Simulation summary

ferroelectric orthorhombic HfO2, (F_O–Sc_Hf) defect complex, charge +1, spin 1/2, on the O site with 3 Hf at a mean 2.10 Å, about C1 symmetry, nucleus: Hf with 7 O at 2.03 to 2.24 Å, 2.24 Å from the atom with the most spin by PBEsol on HSE06 geometries (remark: a lower, rearranged state exists; the electron may be partly the host's own; the isotropic part lacks core polarization) → isotropic ¹⁷⁷Hf hyperfine coupling a -11.8 MHz, axial ¹⁷⁷Hf hyperfine coupling b (A∥ = a + 2b) -0.34 MHz